{"formula": "Cs2KCdF5", "sg": "Immm", "xc": "DFT-r2SCAN", "number of electrons in occupied 2p states per F atom": 5.8, "VBM-referenced center of mass of the occupied F 2p partial DOS [eV]": -1.43}
{"formula": "La₄Pd₃Si", "sg": "#25", "xc": "DFT-r2SCAN", "number of electrons in occupied 5d states per La atom": 2.1, "centre of gravity of the occupied La 5d states with respect to the Fermi energy [eV]": -2.11, "number of electrons in occupied 4f states per La atom": 0.2, "centre of gravity of the occupied La 4f states with respect to the Fermi energy [eV]": -1.93, "number of electrons in occupied 4d states per Pd atom": 9.2, "centre of gravity of the occupied Pd 4d states with respect to the Fermi energy [eV]": -3.43}
{"formula": "Y₂NiPt₃Ga₂", "sg": "#156", "xc": "DFT-r2SCAN", "number of electrons in occupied 4s states per Ga atom": 1.2, "centre of gravity of the occupied Ga 4s states with respect to the Fermi energy [eV]": -7.11, "number of electrons in occupied 4p states per Ga atom": 2.3, "centre of gravity of the occupied Ga 4p states with respect to the Fermi energy [eV]": -3.49}
{"formula": "Ba₅Nb₂O₁₀", "sg": "#36", "xc": "DFT-r2SCAN", "number of electrons in occupied 5p states per Ba atom": 5.9, "VBM-referenced center of mass of the occupied Ba 5p partial DOS [eV]": -11.06, "number of electrons in occupied 4d states per Nb atom": 2.6, "VBM-referenced center of mass of the occupied Nb 4d partial DOS [eV]": -3.66, "number of electrons in occupied 2p states per O atom": 5.1, "VBM-referenced center of mass of the occupied O 2p partial DOS [eV]": -2.03}
{"formula": "Cs₂TlZrOF₅", "sg": "#107", "xc": "DFT-r2SCAN", "number of electrons in occupied 5p states per Cs atom": 5.9, "VBM-referenced center of mass of the occupied Cs 5p partial DOS [eV]": -7.23, "number of electrons in occupied 6s states per Tl atom": 1.8, "VBM-referenced center of mass of the occupied Tl 6s partial DOS [eV]": -2.63, "number of electrons in occupied 6p states per Tl atom": 0.5, "VBM-referenced center of mass of the occupied Tl 6p partial DOS [eV]": -3.81}
{"formula": "Mg₂Pd₃Al", "sg": "#164", "xc": "DFT-r2SCAN", "number of electrons in occupied 4d states per Pd atom": 9.5, "centre of gravity of the occupied Pd 4d states with respect to the Fermi energy [eV]": -3.52, "number of electrons in occupied 3p states per Al atom": 2.6, "centre of gravity of the occupied Al 3p states with respect to the Fermi energy [eV]": -3.45}
{"formula": "PtGeSb", "sg": "#14", "xc": "DFT-r2SCAN", "number of electrons in occupied 5s states per Sb atom": 1.7, "centre of gravity of the occupied Sb 5s states with respect to the Fermi energy [eV]": -9.67, "number of electrons in occupied 5p states per Sb atom": 3.2, "centre of gravity of the occupied Sb 5p states with respect to the Fermi energy [eV]": -3.58}
{"formula": "CsH2I3", "sg": "P-1", "xc": "r2SCAN+rVV10", "number of electrons in occupied 5p states per Cs atom": 6.0, "VBM-referenced center of mass of the occupied Cs 5p partial DOS [eV]": -7.48, "number of electrons in occupied 1s states per H atom": 0.7, "VBM-referenced center of mass of the occupied H 1s partial DOS [eV]": -4.63, "number of electrons in occupied 5p states per I atom": 5.3, "VBM-referenced center of mass of the occupied I 5p partial DOS [eV]": -1.25}
{"formula": "C₇H₇ClCuN", "sg": "#14", "xc": "r2SCAN+rVV10", "number of electrons in occupied 2p states per C atom": 2.8, "VBM-referenced center of mass of the occupied C 2p partial DOS [eV]": -5.36, "number of electrons in occupied 3p states per Cl atom": 5.7, "VBM-referenced center of mass of the occupied Cl 3p partial DOS [eV]": -2.36}
{"formula": "Sb2AsP", "sg": "Pm", "xc": "r2SCAN+rVV10", "number of electrons in occupied 4p states per As atom": 3.5, "centre of gravity of the occupied As 4p states with respect to the Fermi energy [eV]": -3.89, "number of electrons in occupied 3p states per P atom": 3.6, "centre of gravity of the occupied P 3p states with respect to the Fermi energy [eV]": -3.88}
{"formula": "Co₂GeTa₄Se₁₂", "sg": "#12", "xc": "r2SCAN+rVV10", "number of electrons in occupied 3d states per Co atom": 7.8, "centre of gravity of the occupied Co 3d states with respect to the Fermi energy [eV]": -1.92, "number of electrons in occupied 4s states per Ge atom": 1.7, "centre of gravity of the occupied Ge 4s states with respect to the Fermi energy [eV]": -7.03, "number of electrons in occupied 4p states per Ge atom": 2.2, "number of electrons in occupied 5d states per Ta atom": 3.9}
{"formula": "Ba₃ScIr₂O₉", "sg": "#164", "xc": "DFT-r2SCAN", "number of electrons in occupied 5p states per Ba atom": 5.9, "centre of gravity of the occupied Ba 5p states with respect to the Fermi energy [eV]": -11.87, "number of electrons in occupied 3d states per Sc atom": 1.3, "centre of gravity of the occupied Sc 3d states with respect to the Fermi energy [eV]": -4.14, "number of electrons in occupied 5d states per Ir atom": 6.5, "centre of gravity of the occupied Ir 5d states with respect to the Fermi energy [eV]": -4.38}
{"formula": "GaF₃", "sg": "#62", "xc": "DFT-r2SCAN", "number of electrons in occupied 4s states per Ga atom": 0.4, "VBM-referenced center of mass of the occupied Ga 4s partial DOS [eV]": -5.19, "number of electrons in occupied 4p states per Ga atom": 0.6, "VBM-referenced center of mass of the occupied Ga 4p partial DOS [eV]": -2.93, "number of electrons in occupied 2p states per F atom": 5.6, "VBM-referenced center of mass of the occupied F 2p partial DOS [eV]": -1.37}
{"formula": "RbPa(BO₃)₂", "sg": "#15", "xc": "DFT-r2SCAN", "number of electrons in occupied 4p states per Rb atom": 6.0, "VBM-referenced center of mass of the occupied Rb 4p partial DOS [eV]": -8.46, "number of electrons in occupied 6d states per Pa atom": 1.6, "VBM-referenced center of mass of the occupied Pa 6d partial DOS [eV]": -3.45, "number of electrons in occupied 5f states per Pa atom": 1.4, "VBM-referenced center of mass of the occupied Pa 5f partial DOS [eV]": -1.92}
{"formula": "Hf₂PdGa", "sg": "#38", "xc": "DFT-r2SCAN", "number of electrons in occupied 4p states per Ga atom": 2.5, "centre of gravity of the occupied Ga 4p states with respect to the Fermi energy [eV]": -2.78}
{"formula": "SrLa₂GaN", "sg": "#123", "xc": "r2SCAN+rVV10", "number of electrons in occupied 5d states per La atom": 1.9, "centre of gravity of the occupied La 5d states with respect to the Fermi energy [eV]": -1.61, "number of electrons in occupied 4f states per La atom": 0.2, "centre of gravity of the occupied La 4f states with respect to the Fermi energy [eV]": -1.73, "number of electrons in occupied 4s states per Ga atom": 1.4, "centre of gravity of the occupied Ga 4s states with respect to the Fermi energy [eV]": -5.26}
{"formula": "SrAs", "sg": "#61", "xc": "r2SCAN+rVV10", "number of electrons in occupied 4s states per As atom": 1.7, "VBM-referenced center of mass of the occupied As 4s partial DOS [eV]": -10.06, "number of electrons in occupied 4p states per As atom": 4.4, "VBM-referenced center of mass of the occupied As 4p partial DOS [eV]": -1.99}
{"formula": "Fe₅Co₃", "sg": "#166", "xc": "DFT-r2SCAN", "number of electrons in occupied 3d states per Fe atom": 6.7, "centre of gravity of the occupied Fe 3d states with respect to the Fermi energy [eV]": -2.85, "number of electrons in occupied 3d states per Co atom": 7.8, "centre of gravity of the occupied Co 3d states with respect to the Fermi energy [eV]": -2.68}
{"formula": "NiMnTaO₆", "sg": "#102", "xc": "r2SCAN+U", "number of electrons in occupied 2p states per O atom": 4.9, "centre of gravity of the occupied O 2p states with respect to the Fermi energy [eV]": -3.08}
{"formula": "MnRh₅In₄", "sg": "#123", "xc": "DFT-r2SCAN", "number of electrons in occupied 3d states per Mn atom": 5.4, "centre of gravity of the occupied Mn 3d states with respect to the Fermi energy [eV]": -2.74, "number of electrons in occupied 4d states per Rh atom": 8.5, "centre of gravity of the occupied Rh 4d states with respect to the Fermi energy [eV]": -2.54, "number of electrons in occupied 5s states per In atom": 1.0, "centre of gravity of the occupied In 5s states with respect to the Fermi energy [eV]": -7.00}
{"formula": "SrSnVF₆", "sg": "#163", "xc": "r2SCAN+U", "number of electrons in occupied 2p states per F atom": 5.7, "VBM-referenced center of mass of the occupied F 2p partial DOS [eV]": -6.05}
{"formula": "NiPd₂Te₂", "sg": "#72", "xc": "DFT-r2SCAN", "number of electrons in occupied 5p states per Te atom": 4.1, "centre of gravity of the occupied Te 5p states with respect to the Fermi energy [eV]": -4.57}
{"formula": "FrVI₃", "sg": "#194", "xc": "r2SCAN+U+rVV10", "number of electrons in occupied 3d states per V atom": 3.7, "VBM-referenced center of mass of the occupied V 3d partial DOS [eV]": -0.79, "number of electrons in occupied 5p states per I atom": 5.5, "VBM-referenced center of mass of the occupied I 5p partial DOS [eV]": -2.10}
{"formula": "Rb₃PrNd₂Te₆", "sg": "#12", "xc": "r2SCAN+rVV10", "number of electrons in occupied 5p states per Te atom": 4.8, "VBM-referenced center of mass of the occupied Te 5p partial DOS [eV]": -1.48}
{"formula": "Y₃AgZn", "sg": "#63", "xc": "DFT-r2SCAN", "number of electrons in occupied 4d states per Y atom": 2.2, "centre of gravity of the occupied Y 4d states with respect to the Fermi energy [eV]": -1.46, "number of electrons in occupied 4d states per Ag atom": 9.7, "centre of gravity of the occupied Ag 4d states with respect to the Fermi energy [eV]": -5.25, "number of electrons in occupied 3d states per Zn atom": 9.9, "centre of gravity of the occupied Zn 3d states with respect to the Fermi energy [eV]": -7.19}
{"formula": "LaBi₃Ti₃O₁₂", "sg": "#7", "xc": "DFT-r2SCAN", "number of electrons in occupied 6p states per Bi atom": 1.3, "VBM-referenced center of mass of the occupied Bi 6p partial DOS [eV]": -3.53, "number of electrons in occupied 3d states per Ti atom": 2.0, "VBM-referenced center of mass of the occupied Ti 3d partial DOS [eV]": -3.10, "number of electrons in occupied 2p states per O atom": 4.9, "VBM-referenced center of mass of the occupied O 2p partial DOS [eV]": -2.33}
{"formula": "Cs₂RbMgF₆", "sg": "#225", "xc": "DFT-r2SCAN", "number of electrons in occupied 5p states per Cs atom": 5.9, "VBM-referenced center of mass of the occupied Cs 5p partial DOS [eV]": -4.77, "number of electrons in occupied 4p states per Rb atom": 6.0, "VBM-referenced center of mass of the occupied Rb 4p partial DOS [eV]": -6.79, "number of electrons in occupied 2p states per F atom": 5.9, "VBM-referenced center of mass of the occupied F 2p partial DOS [eV]": -0.90}
{"formula": "Ra₂AmIrO₆", "sg": "#225", "xc": "DFT-r2SCAN", "number of electrons in occupied 2p states per O atom": 5.0, "centre of gravity of the occupied O 2p states with respect to the Fermi energy [eV]": -3.82}
{"formula": "SiAt₄O₁₂", "sg": "#2", "xc": "DFT-r2SCAN", "number of electrons in occupied 3p states per Si atom": 0.8, "VBM-referenced center of mass of the occupied Si 3p partial DOS [eV]": -5.50, "number of electrons in occupied 6p states per At atom": 2.0, "VBM-referenced center of mass of the occupied At 6p partial DOS [eV]": -5.44, "number of electrons in occupied 2p states per O atom": 4.9, "VBM-referenced center of mass of the occupied O 2p partial DOS [eV]": -2.69}
{"formula": "VCrRuSi", "sg": "F-43m", "xc": "DFT-r2SCAN", "number of electrons in occupied 3d states per V atom": 3.8, "centre of gravity of the occupied V 3d states with respect to the Fermi energy [eV]": -2.68, "number of electrons in occupied 3d states per Cr atom": 5.3, "centre of gravity of the occupied Cr 3d states with respect to the Fermi energy [eV]": -2.12, "number of electrons in occupied 4d states per Ru atom": 7.4, "centre of gravity of the occupied Ru 4d states with respect to the Fermi energy [eV]": -3.58}
{"formula": "KNaCaMg₅Si₈O₂₂F₂", "sg": "#5", "xc": "DFT-r2SCAN", "number of electrons in occupied 2p states per F atom": 5.8, "VBM-referenced center of mass of the occupied F 2p partial DOS [eV]": -3.58}
{"formula": "NaTl₂Br₃", "sg": "#71", "xc": "r2SCAN+rVV10", "number of electrons in occupied 6s states per Tl atom": 1.9, "VBM-referenced center of mass of the occupied Tl 6s partial DOS [eV]": -3.81, "number of electrons in occupied 6p states per Tl atom": 0.8, "number of electrons in occupied 4p states per Br atom": 5.5, "VBM-referenced center of mass of the occupied Br 4p partial DOS [eV]": -1.97}